- ScMgB in No. 164: r2SCAN meta-GGA magnetization M 0.0 Bohr magnetons per atom
- HgPb5Bi2 in No. 139: r2SCAN meta-GGA magnetization M 0.0 Bohr magnetons per atom
- PrAgSn in No. 186: r2SCAN meta-GGA (remark: 4f moments left out) magnetization M 0.0 Bohr magnetons per atom
- CsLaHg2Cd2 in No. 164: r2SCAN meta-GGA (remark: the magnetic order is undecided) magnetization M 0.0 Bohr magnetons per atom
- CsCrSnSe4 in No. 6: r2SCAN+rVV10 magnetization M 0.0 Bohr magnetons per atom
- CdNb2O6 in P-3: HSE06 hybrid DFT magnetization M 0.0 Bohr magnetons per atom
- ThCo2Be2 in I4/mmm: DFT (PBEsol) magnetization M 0.0 Bohr magnetons per atom
- La2TeI2 in R-3m: rev-vdW-DF2 magnetization M 0.0 Bohr magnetons per atom
- AgI3 in No. 8: r2SCAN+rVV10 magnetization M 0.0 Bohr magnetons per atom
- NaSrPdH3 in No. 44: r2SCAN meta-GGA magnetization M 0.0 Bohr magnetons per atom
- LiV2ReO9 in No. 156: r2SCAN meta-GGA magnetization M 0.0 Bohr magnetons per atom
- NaGa2 in P4/nmm: DFT (PBE) magnetization M 0.0 Bohr magnetons per atom
- Sm2O2Te in I4/mmm: r2SCAN meta-GGA (remark: 4f moments left out) magnetization M 0.0 Bohr magnetons per atom
- monoclinic AgSbS2 in No. 15: HSE06 hybrid DFT magnetization M 0.0 Bohr magnetons per atom
- NbSiAs in No. 129: DFT (PBEsol) magnetization M 0.0 Bohr magnetons per atom
- LiB2CN in No. 51: r2SCAN+rVV10 magnetization M 0.0 Bohr magnetons per atom
- Rb2K2I in No. 123: r2SCAN+rVV10 magnetization M 0.0 Bohr magnetons per atom
- mohite (Cu2SnS3): r2SCAN+rVV10 magnetization M 0.0 Bohr magnetons per atom
- Li2IBr in No. 156: r2SCAN+D4 magnetization M 0.0 Bohr magnetons per atom
- NaReN2 in No. 194: r2SCAN meta-GGA magnetization M 0.0 Bohr magnetons per atom
- Li3RhAl4 in No. 160: r2SCAN meta-GGA magnetization M 0.0 Bohr magnetons per atom
- BaInPbH in No. 156: r2SCAN+rVV10 magnetization M 0.0 Bohr magnetons per atom
- YRuSi in No. 62: r2SCAN meta-GGA magnetization M 0.0 Bohr magnetons per atom
- Nd14Ti15O39S12 in No. 35: r2SCAN meta-GGA (remark: 4f moments left out) magnetization M 0.0 Bohr magnetons per atom
- Ni2BH in I4/mcm: r2SCAN meta-GGA magnetization M 0.0 Bohr magnetons per atom
- Sn3Sb5 in No. 166: r2SCAN meta-GGA magnetization M 0.0 Bohr magnetons per atom
- Ga4Se3S in No. 160: r2SCAN+rVV10 magnetization M 0.0 Bohr magnetons per atom
- NbP3 in No. 62: DFT (PBEsol) magnetization M 0.0 Bohr magnetons per atom
- ZrBrCl4 in No. 2: optB86b-vdW magnetization M 0.0 Bohr magnetons per atom
- Na2SnTeO6 in P21/c: r2SCAN meta-GGA magnetization M 0.0 Bohr magnetons per atom
- Cs2Pt in P-3m1: r2SCAN meta-GGA magnetization M 0.0 Bohr magnetons per atom
- ThAl3 in No. 194: r2SCAN+rVV10 magnetization M 0.0 Bohr magnetons per atom